Crystal	Symmetry	Theory	Remark	Highest phonon wavenumber at q = 0 (without LO–TO splitting) [cm-1]
orthorhombic MgFeTi4O10	#38	r2SCAN+U	without LO-TO splitting	780